{"formula": "Ca2ZnN2", "sg": "I4/mmm", "case": "N vacancy, in the growth that favours it most", "xc": "r2SCAN with HSE06 band edges", "remark": "further charges may be stable", "formation energy with Fermi level at valence band top (charge +1) [eV]": -0.85, "formation energy with Fermi level at valence band top (charge 0) [eV]": 0.71}